DFT results

Task: estimate the HSEsol result for SrCaTi₂O₆ [Cmcm].
Answer: calculated electronic band gap 3.46 eV

Task: estimate the GFN1-xTB (tight binding) result for a 2D sheet of platinum diselenide (strained +1.2% along both in-plane axes).
Answer: calculated electronic band gap 1.04 eV

Task: estimate the TPSS result for Co₄SiGe₃ [R3] ((0001) in-plane biaxial strain of +3%).
Answer: calculated electronic band gap 0.00 eV

Task: estimate the PBEsol result for Cd2SeTe [Ima2].
Answer: calculated electronic band gap 0.27 eV